Calculated properties

We ran PBE0-D3(BJ)//ωB97X-D3(BJ) on the gas-phase dissociative ionization e⁻ + Co(CO)(NO)(NMe3) → Co(NO)(NMe3)⁺ + CO + 2 e⁻ (remark: not checked against measurements; a ground state's spin is unsure) and found that its thermochemical reaction threshold ΔE(0 K) is 7.35 eV.
We ran RPBE on rescaled r²SCAN geometries on (100) cleavage with Nb replacing Mo atoms at the fracture plane in cubic Mo [Im-3m] (1 Nb per 4 primitive in-plane unit cells (planar density 2.52 × 10¹⁴ cm⁻²), electrically neutral cell, fracture plane between layers initially 1.58 Å apart) (remark: not checked against measurements; may be of another magnetic state) and found that its change in rigid work of separation per Nb atom relative to the pure crystal is -0.15 eV, its ideal cleavage strength (rigid separation, estimated at the opening where the r2SCAN stress peaks) is 36.6 GPa and its relative shift of the maximum traction from the pure-crystal value, estimated at the opening of maximum traction in r2SCAN is -1.5 %.